Simulation summary

formula, space group, functional, remark, result
Mo2TaW2N5, P3m1, OFR2, -, calculated band gap 0.00 eV
ZrAuCu, I4mm, PBEsol, without LO-TO splitting, highest zone-center phonon frequency 212 cm⁻¹